Q: What does DFT-r2SCAN give for vacancy-mediated Mg diffusion in CTa₂ (P3̄m1, No. 164) (substitutional on the Ta site, paired with V_Ta)?
A: The Mg magnetic moment in the lowest-energy configuration is 0 μB, the defect relaxation volume in the ground state is -1.0 Å3 and the shortest Mg-C distance in the lowest-energy state is 2.28 angstrom.